First-principles data

Crystal	System	Functional	Remark	Shortest Br–Hf separation, defect charge -3 [Å]	Displacement of Br from the lattice site in charge state -3 [Å]	Shortest Br–Hf separation, defect charge -4 [Å]	Displacement of Br from the lattice site in charge state -4 [Å]	Shortest Br–Hf separation, defect charge -5 [Å]	Displacement of Br from the lattice site in charge state -5 [Å]
ferroelectric orthorhombic HfO2	O-site Br (Br_O), 4a site, nearest neighbours 3 Hf + 1 O, d_avg = 2.21 Å	DD-RSH-CAM	this charge state isn't settled	2.48	0.32	2.48	0.31	2.47	0.24